DFT results

Calculations on TiMoB$_2$ in Amm2 with DFT (r2SCAN) yield a calculated density of 6.69 g/cc, a decomposition energy (negative if stable) of -16 meV/atom, an atomisation energy per atom of 6.52 eV per atom and a density of states at the Fermi level of 0.17 per eV per atom. Calculations on chalcopyrite AGS in I$\bar{4}$2d with r2SCAN+rVV10 yield a calculated density of 4.73 g/cc, a decomposition energy (negative if stable) of -61 meV/atom and an atomisation energy per atom of 3.71 eV per atom. Experiment gives it a density of 4.72 g/cm³ (chalcopyrite, X-ray). With DFT (r2SCAN), we obtain for WB$_{26}$N$_{27}$ in Cm a calculated density of 2.76 g/cc, a decomposition energy (negative if stable) of 105 meV/atom and an atomisation energy per atom of 6.76 eV per atom. Calculations on Hf$_6$CoGa$_2$ in P$\bar{6}$2m with DFT (r2SCAN) yield a calculated density of 12.28 g/cc, a decomposition energy (negative if stable) of 11 meV/atom and an atomisation energy per atom of 5.79 eV per atom. With DFT (r2SCAN), we obtain for ErBi$_3$O$_6$ in R$\bar{3}$ a calculated density of 8.68 g/cc and a decomposition energy (negative if stable) of 68 meV/atom. Calculations on MgSn$_2$Sb$_2$ in Cmc2$_1$ with r2SCAN+rVV10 yield a calculated density of 5.89 g/cc, a decomposition energy (negative if stable) of 140 meV/atom, an atomisation energy per atom of 2.90 eV per atom and a density of states at the Fermi level of 0.21 per eV per atom. Calculations on In$_2$SbSe in P4/mmm with r2SCAN+rVV10 yield a calculated density of 6.85 g/cc, a decomposition energy (negative if stable) of 65 meV/atom, an atomisation energy per atom of 3.06 eV per atom and a density of states at the Fermi level of 0.29 per eV per atom. Calculations on Sr2AlNbO6 in Fm-3m with r2SCAN+rVV10 yield a calculated density of 5.54 g/cc, a decomposition energy (negative if stable) of -67 meV/atom and an atomisation energy per atom of 6.52 eV per atom. With r2SCAN+rVV10, we obtain for Hg$_8$Zn$_3$FeSe$_{12}$ in P1 a calculated density of 7.30 g/cc, a decomposition energy (negative if stable) of 33 meV/atom and an atomisation energy per atom of 2.39 eV per atom. Calculations on BiScS$_3$ in R3c with r2SCAN+rVV10 yield a calculated density of 4.91 g/cc, a decomposition energy (negative if stable) of 40 meV/atom and an atomisation energy per atom of 4.47 eV per atom. Calculations on ZrAu2 in I4/mmm with DFT (r2SCAN) yield a calculated density of 14.32 g/cc, a decomposition energy (negative if stable) of -36 meV/atom, an atomisation energy per atom of 4.82 eV per atom and a density of states at the Fermi level of 0.34 per eV per atom. With DFT (r2SCAN), we obtain for Cr3Pd13 in I4/mmm a calculated density of 10.79 g/cc, a decomposition energy (negative if stable) of 1 meV/atom, an atomisation energy per atom of 4.10 eV per atom and a density of states at the Fermi level of 1.43 per eV per atom. Calculations on Ba$_3$SrSn$_4$O$_{12}$ in Pmmm with DFT (r2SCAN) yield a calculated density of 6.94 g/cc, a decomposition energy (negative if stable) of 10 meV/atom and an atomisation energy per atom of 5.18 eV per atom. With DFT (r2SCAN), we obtain for Ba5Sb2O2 in Ima2 a calculated density of 5.04 g/cc, a decomposition energy (negative if stable) of 27 meV/atom and an atomisation energy per atom of 4.31 eV per atom. Calculations on Mn$_2$VAl in Fm$\bar{3}$m with DFT (r2SCAN) yield a calculated density of 5.61 g/cc, a decomposition energy (negative if stable) of -32 meV/atom, an atomisation energy per atom of 4.03 eV per atom and a density of states at the Fermi level of 0.42 per eV per atom. Calculations on K$_2$PdO$_2$ in Immm with DFT (r2SCAN) yield a calculated density of 4.48 g/cc, a decomposition energy (negative if stable) of -75 meV/atom and an atomisation energy per atom of 3.48 eV per atom. Measurements on it find a density of 4.44 g/cm³ (X-ray density, X-ray diffraction). Calculations on La$_3$VSi$_6$O$_{18}$ in P1 with DFT (r2SCAN) yield a calculated density of 3.99 g/cc, a decomposition energy (negative if stable) of 86 meV/atom and an atomisation energy per atom of 6.59 eV per atom. With r2SCAN+U+rVV10, we obtain for MoBr$_2$Cl in Pmmn a calculated density of 4.23 g/cc and a decomposition energy (negative if stable) of 38 meV/atom. Calculations on LaCo$_2$As$_2$ in I4/mmm with DFT (PBEsol) yield a calculated density of 8.13 g/cc, a decomposition energy (negative if stable) of 15 meV/atom and a density of states at the Fermi level of 0.53 per eV per atom. Calculations on θ-TaN in P-6m2 with DFT (r2SCAN) yield a calculated density of 15.03 g/cc, a decomposition energy (negative if stable) of 22 meV/atom, an atomisation energy per atom of 7.71 eV per atom and a density of states at the Fermi level of 0.03 per eV per atom. In experiments on TaN (hexagonal), the density is 13.7 g/cm³ (298 K). In experiments on TaN (hexagonal, P-62m), the cohesive energy is 7.8 eV per atom (atomization enthalpy at 298 K, thermochemical cycle). Calculations on elemental silver with r2SCAN+rVV10 yield a calculated density of 10.58 g/cc, an atomisation energy per atom of 3.17 eV per atom and a density of states at the Fermi level of 0.255 per eV per atom. When it is measured, the density is 10.5 g/cm³ (pure) and the cohesive energy is 284.55 kJ/mol (atomisation enthalpy at 298 K). Calculations on V2O5 in Pnma with r2SCAN+rVV10 yield a calculated density of 3.49 g/cc and an atomisation energy per atom of 5.91 eV per atom. As measured, V2O5 (Pmmn) has a density of 3.36 g/cm³ (293 K) and a cohesive energy of 5.56 eV per atom. Calculations on Ti$_3$NbIr$_2$ in Cmmm with DFT (r2SCAN) yield a calculated density of 11.19 g/cc, a decomposition energy (negative if stable) of 0 meV/atom, an atomisation energy per atom of 6.53 eV per atom and a density of states at the Fermi level of 0.46 per eV per atom. Calculations on BaAu2SiSe4 in C2221 with r2SCAN+rVV10 yield a calculated density of 6.82 g/cc, a decomposition energy (negative if stable) of 13 meV/atom and an atomisation energy per atom of 4.02 eV per atom.